hexagonal CeIr3B2 (P6/mmm) by GGA-PBEsol => P(4f⁰) for Ce (Kondo model) 45 %, average mixing strength of the 4f states from the Fermi energy down to 3 eV below it 209 meV